First-principles data

When TaNb3Mo (Cm) is calculated with r2SCAN meta-GGA, the mean Bader basin volume (Ta) is 17.7 Å³, the mean Bader basin volume (Nb) is 17.0 Å³ and the mean Bader basin volume (Mo) is 18.7 Å³.

We ran r2SCAN meta-GGA on ZnRhF5 (C2/c) and found that its mean Bader basin volume (Zn) is 8.9 Å³, its mean Bader basin volume (Rh) is 12.3 Å³ and its mean Bader basin volume (F) is 13.3 Å³.

When Mg3NF3 (Pm-3m) is calculated with r2SCAN meta-GGA, the mean Bader basin volume (Mg) is 4.7 Å³, the mean Bader basin volume (N) is 18.1 Å³ and the mean Bader basin volume (F) is 14.1 Å³.

When Ru2Ir (Cmcm) is calculated with r2SCAN meta-GGA, the mean Bader basin volume (Ru) is 13.0 Å³ and the mean Bader basin volume (Ir) is 15.1 Å³.

When SrAg2SnSe2S2 (C2) is calculated with r²SCAN+rVV10, the mean Bader basin volume (Ag) is 21.3 Å³, the mean Bader basin volume (Sr) is 20.2 Å³, the mean Bader basin volume (Sn) is 18.1 Å³, the mean Bader basin volume (Se) is 30.9 Å³ and the mean Bader basin volume (S) is 28.4 Å³.

We ran r2SCAN meta-GGA on Ca2ScTcO6 (P21/c) and found that its mean Bader basin volume (Ca) is 11.5 Å³, its mean Bader basin volume (Sc) is 8.1 Å³, its mean Bader basin volume (Tc) is 9.5 Å³ and its mean Bader basin volume (O) is 13.0 Å³.

We ran r2SCAN meta-GGA on Sc8P3Te4Se (R-3m) and found that its mean Bader basin volume (Sc) is 11.6 Å³, its mean Bader basin volume (P) is 29.0 Å³, its mean Bader basin volume (Te) is 36.3 Å³ and its mean Bader basin volume (Se) is 29.5 Å³.

When YbNiC2 (Amm2) is calculated with r2SCAN meta-GGA, the mean Bader basin volume (Yb) is 13.7 Å³, the mean Bader basin volume (Ni) is 12.4 Å³ and the mean Bader basin volume (C) is 10.8 Å³.